Calculated properties

Crystal; Case; Theory; Remark; Result
interstitial H in a-InGaZnO4 at a reduced density of 4.75 g/cm³; mean over samples; DD-PBE0 + transition-state theory with r²SCAN prefactors; "a learned potential made the glass; the activation energy is too high, to judge by measurements"; "log₁₀ D_eff (cm² s⁻¹) at 100 °C, accounting for trapping in charge state -1, with the Fermi level at the conduction-band minimum -29.8; log₁₀ D_eff (cm² s⁻¹) at 200 °C, accounting for trapping in charge state -1, with the Fermi level at the conduction-band minimum -23.8; log₁₀ D_eff (cm² s⁻¹) at 300 °C, accounting for trapping in charge state -1, with the Fermi level at the conduction-band minimum -19.8; log₁₀ D_eff (cm² s⁻¹) at 400 °C, accounting for trapping in charge state -1, with the Fermi level at the conduction-band minimum -17.1"
interstitial hydrogen in amorphous indium silicon oxide (In:Si = 14:1); realization no. 2 of the 152-atom cell; HISS + transition-state theory with r²SCAN prefactors; "a learned potential made the glass; the activation energy is too high, to judge by measurements on In-Ga-Zn oxides"; "base-10 logarithm of the defect diffusivity in cm²/s at 100 °C in the +1 charge state -17.4; base-10 logarithm of the defect diffusivity in cm²/s at 200 °C in the +1 charge state -14.1; base-10 logarithm of the defect diffusivity in cm²/s at 300 °C in the +1 charge state -11.9; base-10 logarithm of the defect diffusivity in cm²/s at 400 °C in the +1 charge state -10.4"
interstitial hydrogen in amorphous indium germanium oxide (In:Ge = 5:1); realization no. 2 of the 155-atom cell; HSE06 + transition-state theory with r²SCAN prefactors; "a learned potential made the glass; the activation energy is too high, to judge by measurements on In-Ga-Zn oxides; corrected for the glass's own relaxation"; "base-10 logarithm of the defect diffusivity in cm²/s at 100 °C in the +1 charge state -19.7; base-10 logarithm of the defect diffusivity in cm²/s at 200 °C in the +1 charge state -15.9; base-10 logarithm of the defect diffusivity in cm²/s at 300 °C in the +1 charge state -13.5; base-10 logarithm of the defect diffusivity in cm²/s at 400 °C in the +1 charge state -11.8"
V_O in a-In-Ga-O (In:Ga = 1:5); realization no. 7 of the 180-atom cell; DD-PBE0 + transition-state theory with r²SCAN prefactors; "a learned potential made the glass; not checked against measurements"; "base-10 logarithm of the defect diffusivity in cm²/s at 100 °C in the +2 charge state -18.5; base-10 logarithm of the defect diffusivity in cm²/s at 200 °C in the +2 charge state -15.1"
interstitial hydrogen in amorphous indium tin oxide (In:Sn = 9:1); realization no. 3 of the 153-atom cell; DD-PBE0 + transition-state theory with r²SCAN prefactors; "a learned potential made the glass; the activation energy is too high, to judge by measurements on In-Ga-Zn oxides"; "base-10 logarithm of the defect diffusivity in cm²/s at 100 °C in the +1 charge state -17.5; base-10 logarithm of the defect diffusivity in cm²/s at 200 °C in the +1 charge state -13.9; base-10 logarithm of the defect diffusivity in cm²/s at 300 °C in the +1 charge state -11.6; base-10 logarithm of the defect diffusivity in cm²/s at 400 °C in the +1 charge state -10.0"
interstitial hydrogen in amorphous indium tungsten oxide (In:W = 5:1); realization no. 3 of the 165-atom cell; HSE06 (relaxed in HSE06) + transition-state theory with r²SCAN prefactors; "a learned potential made the glass; the activation energy is too high, to judge by measurements on In-Ga-Zn oxides"; "base-10 logarithm of the defect diffusivity in cm²/s at 100 °C in the +1 charge state -16.7; base-10 logarithm of the defect diffusivity in cm²/s at 200 °C in the +1 charge state -13.5; base-10 logarithm of the defect diffusivity in cm²/s at 300 °C in the +1 charge state -11.4; base-10 logarithm of the defect diffusivity in cm²/s at 400 °C in the +1 charge state -10.0"